First-principles data

Calculations on a single CuInP2S6-type layer of CuInP2Se6 (at -4% biaxial strain, relaxed from a polar start, dipole pointing down) with DFT (PBEsol) (remark: the same calculation in r2SCAN+rVV10 missed its lab check; it has no polar well) yield a signed offset of the mobile cation above the layer's midplane of -0.002 Å.